[r2SCAN ΔSCF on r2SCAN+rVV10 geometries] bare, unpassivated (1̄11) surface of the monoclinic polymorph of ZrO₂, surface Zr atom (bonded to 6 O and H, and to C of the adsorbate; 1.5 Å below the adsorbate-free surface's top heavy atom) beside intact adsorbed Hf(NEtMe)4, coverage 0.75 per nm² (remark: its lab check passed, but had no case like this; its calibration, in a metal, may not carry over; less sure, as electrons probably drifted into a level that the hole pulls down; less sure for a transition metal in a compound): core-level Zr 3d5/2 binding energy (from the vacuum level of the adsorbate-free surface, calibrated to one measured line) = 186.63 eV
[HSE06 ΔSCF on r2SCAN+rVV10 geometries] amorphous SiO₂ surface at a coverage of 4.1 OH per nm², Zr atom (in C8H26N4Zr; bonded to 4 N, and to 2 O of the surface) of reacted Zr(NMe2)4 (turned into C8H26N4Zr (with H2 from the slab, on O)), coverage 0.69 per nm² (remark: its lab check passed, but had no case like this; one small patch, and a learned potential made the glass; the surface is metastable, as it has a lower form; its calibration, in a metal, may not carry over; other products may be lower; less sure for a transition metal in a compound): core-level Zr 3d5/2 binding energy (from the vacuum level of the adsorbate-free surface, calibrated to one measured line) = 186.57 eV